Simulation summary

Within GGA-PBEsol, SrLiAgO$_{2}$ [P$\bar{4}$m2] is found to have a volume per atom of 15.0 Å³ per atom.
Iodine incorporated on the sulfur sublattice (next to 4 Cd) in CdHgS$_{2}$ [P3m1] (1 in 16) was studied in r2SCAN+D3(BJ)-ATM, where its substitutional energy equals 1.03 eV.
An atomically thin sheet of CrPO$_{5}$ was studied in mBEEF, where its EA equals 6.24 eV.
The (110) surface of MgHfPtZn [F-43m] (9.1 Å film) was studied in LDA (remark: doubtful: it includes the strain energy of another functional's geometry), where its surface formation energy equals 1.69 J/m².
Within r²SCAN, the (010) surface of RuCo5Al6 [Cmmm] (6.0 Å film) is found to have a mean NN distance of 2.440 Å, a film thickness (nucleus to nucleus) of 4.172 Å and a minimum distance between any two atoms of 2.392 Å.
Hf$_{3}$Ge$_{2}$ (101) [P4/mbm] (6.5 Å film) was studied in GGA-PBEsol, where its vacuum work function equals 3.77 eV.
Within r²SCAN, Fe$_{4}$Ni$_{5}$ (100) [I4/mmm] (15.0 Å film) (remark: doubtful) is found to have a spin polarization near E$_{F}$ of -58.20 %.
Within r2SCAN+rVV10, TaNi$_{2}$Al$_{3}$ [P4/mmm] is found to have a density of states N(E) averaged over approximately E$_{F}$ ± 0.4 eV of 0.378 states/eV per atom.
Within PBEsol+DMFT, Ag2NiGaF8 [Cmmm] is found to have a largest local d moment surviving at long times in the paramagnet of 1.902 Bohr magnetons and an instantaneous d-shell moment (maximum over sites) of 1.928 Bohr magnetons.
Within GGA-PBEsol, Sc3RhGa2 [P4/mmm] is found to have a theoretical band-gap energy of 0.00 eV.
Co$_{3}$Pt$_{4}$Cu [P4/mmm] was studied in EAM (force field), where its min. optical phonon freq. at Γ (imag. as negative) equals 51.10 cm⁻¹.
A neutral Mn vacancy in Sr3Mn2O7 [I4/mmm] (48-atom cell) was studied in HSE (remark: not the ground state), where its theoretical largest gap near E$_{F}$ equals 0.456 eV, its theoretical HOMO-LUMO energy gap ΔE$_{HL}$ equals 0.295 eV, its total magnetic moment per cell equals 17 Bohr magnetons and its maximum spin magnetic moment on a single atom equals 2.671 Bohr magnetons.